Simulation summary

O vacancy near the amorphous HfO2/amorphous In2O3 interface, 2.0 Å into the amorphous HfO2 from interface 1; hybrid DFT (HSE06) (remark: one site in one model; one charge is only metastable; includes a wider rearrangement of the stack; a lower structure may be missing; this method missed its lab check); thermodynamic charge-state transition energy (+2/0) measured from the valence band top of amorphous In2O3: 3.35 eV